Computed values

EuCuSF (P4/nmm)
functional: r2SCAN
remark: the magnetic order is undecided
largest local moment: 6.72 Bohr magnetons
saturation magnetisation μ_0M_s: 1.25 T
energy change from FM to the most stable non-FM ordering: 0.0 meV per magnetic atom

K₅Co₂S₆ (C2/m)
functional: PBE
largest local moment: 1.99 Bohr magnetons
saturation magnetisation μ_0M_s: 0.00 T
unsigned degree of spin polarisation at EF: 0.0 %
energy change from FM to the most stable non-FM ordering: -91 meV per magnetic atom

EuZnSn (P6₃mc)
functional: r²SCAN+rVV10
largest local moment: 6.82 Bohr magnetons
saturation magnetisation μ_0M_s: 1.12 T
unsigned degree of spin polarisation at EF: 79 %
energy change from FM to the most stable non-FM ordering: 13 meV per magnetic atom

CsRuO₃ (P6₃/mmc)
functional: r²SCAN+rVV10
largest local moment: 1.63 Bohr magnetons
saturation magnetisation μ_0M_s: 0.39 T

SrGdH₄ (P4/mmm)
functional: r2SCAN
remark: the magnetic order is undecided
largest local moment: 6.96 Bohr magnetons
saturation magnetisation μ_0M_s: 0.00 T
unsigned degree of spin polarisation at EF: 0.0 %
energy change from FM to the most stable non-FM ordering: -2 meV per magnetic atom

CuMnSeI (Pmm2)
functional: r²SCAN+rVV10
largest local moment: 4.10 Bohr magnetons
saturation magnetisation μ_0M_s: 0.00 T
energy change from FM to the most stable non-FM ordering: -113 meV per magnetic atom

CoAlCl₅ (C2/c)
functional: r²SCAN+U
largest local moment: 2.66 Bohr magnetons
saturation magnetisation μ_0M_s: 0.00 T
energy change from FM to the most stable non-FM ordering: -11 meV per magnetic atom

ScMn₆Ga₄Sn₂ (P6/mmm)
functional: r2SCAN
largest local moment: 3.44 Bohr magnetons
saturation magnetisation μ_0M_s: 0.00 T
unsigned degree of spin polarisation at EF: 0.0 %
energy change from FM to the most stable non-FM ordering: -40 meV per magnetic atom

Sc₆ZnGa (Amm2)
functional: r2SCAN
largest local moment: 0.35 Bohr magnetons
saturation magnetisation μ_0M_s: 0.25 T
unsigned degree of spin polarisation at EF: 51 %
energy change from FM to the most stable non-FM ordering: 13 meV per magnetic atom

CrMoF₆ (R3̄)
functional: r²SCAN+U
largest local moment: 2.38 Bohr magnetons
saturation magnetisation μ_0M_s: 0.00 T
energy change from FM to the most stable non-FM ordering: -7.8 meV per magnetic atom

AgMnTe₂ (I4̄2d)
functional: PBE
largest local moment: 3.85 Bohr magnetons
saturation magnetisation μ_0M_s: 0.38 T
unsigned degree of spin polarisation at EF: 100 %
energy change from FM to the most stable non-FM ordering: 86 meV per magnetic atom

Mn9Fe4Si3 (P-43m)
functional: r2SCAN
largest local moment: 3.30 Bohr magnetons
saturation magnetisation μ_0M_s: 0.68 T
unsigned degree of spin polarisation at EF: 99 %